Computed values

According to DFT-PBEsol, PtCu3Al4 (P4/mmm) has an energy of formation of -0.38 eV per atom.

At the DFT (r2SCAN) level, LaCu2Ga2 (P4/nmm) (on the lattice of SrCu2Ga2) shows a density of states within about 0.2 eV of the Fermi level of 0.571 states/eV per atom.